DFT results

In₄AlN₅ in Cm, #8 by DFT (r2SCAN) -> me* 0.07 m₀
Rb₂TeSeS₄ in P1, #1, +2.4% uniaxial strain along [001] by r2SCAN+D3(BJ)-ATM -> me* 0.80 m₀
chalcopyrite-type zinc germanium phosphide, -1.5% biaxial strain in the (110) plane, other dimensions held by DFT (PBEsol) -> me* 0.35 m₀
α-CF4 in C2/c, at 1.5 GPa by HSE06+D3 -> me* 0.65 m₀
SiGe₃N₄O₂ in P1, #1, +1.5% biaxial strain in the (001) plane by DFT (PBEsol) -> me* 0.37 m₀
KAsHf₂O₆ in Amm2, #38, at 6 GPa by WC -> me* 1.10 m₀
C3H9ClSi in P21/m, at 4 GPa by DFT-LDA -> me* 1.08 m₀
CsMg₃CdSb₃ in Pmm2, #25 by DFT (PBEsol) -> me* 0.22 m₀
P₄S₉ (tetraphosphorus nonasulfide) in P2₁/c, #14, +1% uniaxial strain along [100] by r2SCAN+D3(BJ) (remark: doubtful) -> me* 1.61 m₀
C12H4F4Cl2Se2 in P-1, -1% uniaxial strain along [010] by rVV10 (remark: doubtful) -> me* 5.75 m₀
KAg3CdC6N6 in P312, +1% biaxial strain in the (0001) plane by mBJ -> me* 0.81 m₀
Cs2HfI3Cl3 in Fmm2 by DFT-LDA (remark: doubtful) -> me* 1.36 m₀
Ge₂TiSiO₈ in Pmmm, #47 by DFT (PBEsol) -> me* 0.77 m₀
beta-tellurium dioxide in Pbca, #61, at 2 GPa by rev-vdW-DF2 -> me* 0.51 m₀
Cs₄Au₂BiP in Amm2, #38 by DFT (r2SCAN) -> me* 0.50 m₀
Na₄NpO₅ in I4/m, #87 by DFT (PBEsol) (remark: doubtful) -> me* 4.12 m₀